Simulation summary

InAl$_2$BN$_4$ (P$\bar{4}$2m), $\mathrm{Li_{i}}$[0], 64 atoms per supercell
functional: HSE06
computed largest eigenvalue gap in the neighborhood of the Fermi level: 3.258 eV
computed gap between the highest occupied and lowest unoccupied levels: 0.000 eV

IrSn$_2$ (Fm$\bar{3}$m), $\mathrm{Zn_{Sn}}$, site fraction 1/16
functional: rev-vdW-DF2
electronic density of states near the Fermi level (within about 0.4 eV): 0.466 states/eV per atom

MgSn$_2$As$_2$, film with its surfaces parallel to the (11$\bar{2}$0) planes, slab thickness of about 8 Å, indexed in the ordered cell, Sn atoms nearest the surface replaced with Zn
functional: HSE06
computed band gap E$_g$: 0.39 eV

Si$_2$CGe (C2/m), (010) surface, film 8.8 angstroms in thickness
functional: LDA
electronic density of states near the Fermi level (within about 0.2 eV): 0.302 states/eV per atom

Ag4CuAl3 (P2/m), (110) surface, 12.3 Å film
functional: r²SCAN
nearest-neighbor distance averaged over all atoms: 2.674 angstrom
slab thickness d between the centres of the outermost atoms: 11.10 angstrom
minimum interatomic distance: 2.627 angstrom

Rb$_2$K$_2$Cd$_2$SnSi (Amm2)
functional: PBEsol
Hill-averaged shear modulus G$_H$: 7.87 GPa
Hill Young's modulus E$_H$: 20.19 GPa
highest phonon frequency at q = 0 for the cell used in the calculation: 287.6 cm⁻¹
RbKCdSn–RbKCdSi mixing energy (Amm2 endmembers as reference): 0.782 meV per atom
ν$_{VRH}$: 0.283
isotropic aggregate V$_P$: 2.701 km/s

2H-Si, $\mathrm{Ag_{Si}}$, site fraction 1/48
functional: HSE06
largest on-site spin moment: 0.075 μB

TlCuBiCl$_6$ (C2), (100) surface, film 10.4 angstroms in thickness
functional: LDA
remark: doubtful: it includes the strain energy of another functional's geometry
surface formation energy: 0.28 J m-2

CrPd5Te (P4/mmm), P substituting for Te, 1 in 4
functional: MGGAC
remark: not the ground state
electronic density of states near the Fermi level (within about 0.4 eV): 0.649 states/eV per atom
DOS spin polarization near E$_F$: 56.80 %
M$_{tot}$ per cell: 15.63 μB
largest on-site spin moment: 3.711 μB

CdHg2Se3 (Cc), (010) surface, 19.5 Å film
functional: PBEsol
EA: 5.08 eV

Sc$_2$Rh$_5$P$_2$ (P4/mmm)
functional: vdW-DF3-opt1
electronic density of states near the Fermi level (within about 0.4 eV): 0.528 states/eV per atom

ordered Mg$_{0.8}$Zn$_{0.2}$Ag, film with its surfaces parallel to the (110) planes, thickness ~9 Å, Al replacing the outermost Mg atoms
functional: HSE12s
electronic density of states near the Fermi level (within about 0.2 eV): 0.300 states/eV per atom